DFT results

thermal ALD of Ru on Ru(10-15) from Ru(C6H6)(chd), then O3, then H2, doses: 10 Pa for 2 s then 100 Pa for 10 s then 100 Pa for 10 s, with 5 s purges, chd: 1,3-cyclohexadiene / a mean-field microkinetic model on rev-vdW-DF2 (worse than guessing on published processes) (remark: this model missed its lab check; every site acts as a step edge in the model; the precursor already loosens a ligand as it lands; the model has no sink for the precursor's carbon, so any that stays limits growth; no growth of Ru; that may be false, as this functional puts deposition too far uphill) / net Ru GPC at 100 °C 0.00 atoms/nm² / net Ru GPC at 200 °C 0.00 atoms/nm²
thermal ALD of RuSi on Ru/Si-terminated CsCl-type RuSi(110) from Ru(tmm)(CO)3, then SiH2I2, doses: 10 Pa for 2 s then 100 Pa for 10 s, with 5 s purges, tmm: trimethylenemethane / a mean-field microkinetic model on rev-vdW-DF2 (worse than guessing on published processes) (remark: this model missed its lab check; the model has no sink for the precursor's carbon, so any that stays limits growth; no growth of RuSi; that may be false, as this functional puts deposition too far uphill) / net Ru GPC at 100 °C 0.00 atoms/nm² / net Si GPC at 100 °C 0.00 atoms/nm²